Q: What does TASK give for a near-interface hydrogen interstitial in SiO2/4H-SiC(1-100) (5.6 Å into the amorphous SiO2 from interface 2, bonded to 1 O at charge +1, bonded to 1 O at charge -1) (remark: one site in one model; a metastable level in HSE06; the H stays a proton, with its electrons on the stack's own atoms; the same calculation in HSE06 missed its lab check)?
A: The transition level above valence band of 4H-SiC (+1/0) is 2.14 eV.